First-principles data

* unsupported 6-cation-layer Hf₀.₅Zr₀.₅O₂ (001) slab cleaved from the monoclinic P21/c phase, Hf and Zr in alternate planes, 2×1 cell, bare, doped with 2 Y for Hf and 1 O vacancy per 53 Å² cell, dopants in the second cation layer at the face with the lower vacuum level before doping: LDA on r2SCAN+rVV10 geometries (remark: the same calculation in r2SCAN+rVV10 missed its lab check) segregation energy of Y dopants from mid-film sites (negative if energetically favourable) -0.096 eV per Y
* unsupported 6-cation-layer ZrO₂ (1̄11) slab cleaved from the monoclinic P21/c phase, bare, doped with 2 Y for Zr and 1 O vacancy per 44 Å² cell, dopants in the second cation layer: PBEsol on r2SCAN+rVV10 geometries (remark: the same calculation in r2SCAN+rVV10 missed its lab check; includes a move of the O vacancy to the surface) segregation energy of Y dopants from mid-film sites (negative if energetically favourable) -0.506 eV per Y